Computed values

1. Al2PbZrO6 in R3, rhombohedral, ordering with R3 symmetry, 50% of pairs unlike: hybrid DFT (HSE06) calculated VBM–CBM gap 3.26 eV